Simulation summary

We ran HSE06+D3 on YSbSe₄ (Pc, monoclinic) and found that its net spin moment is 0.00 μB per atom.

When Mn₄NaN₄ (I4/m, tetragonal) is calculated with r2SCAN, the shear modulus G is 52 GPa and the elastic modulus (E) is 135 GPa.

When Sc₃SrAs₃ (P4/mmm, tetragonal) is calculated with r2SCAN, the E_f is -1.32 eV per atom.

We ran r2SCAN+rVV10 on Bi₂AlNd (I4₁22, tetragonal) and found that its volume per atom is 28.6 Å^3/atom.

We ran r2SCAN on GaFe₅Mn₂N₈ (Cmm2, orthorhombic) and found that its mass per unit volume is 5.37 g/cc, its decomposition energy (negative if stable) is 60 meV/atom, its crystal binding energy relative to isolated atoms is 4.70 eV per atom and its electronic DOS g(EF) is 0.14 per eV per atom.

When RuInAs2 (Pmn21) is calculated with r2SCAN+rVV10, the volume per atom is 19.3 Å^3/atom.

We ran r2SCAN on AlCo₂Li (I4/mmm, tetragonal) and found that its mass per unit volume is 5.39 g/cc, its decomposition energy (negative if stable) is 198 meV/atom, its crystal binding energy relative to isolated atoms is 3.73 eV per atom and its electronic DOS g(EF) is 0.26 per eV per atom.

We ran r2SCAN on a (101)-oriented SnZrS₃ surface (Pnma, orthorhombic) and found that its surface energy is 0.13 J/m2.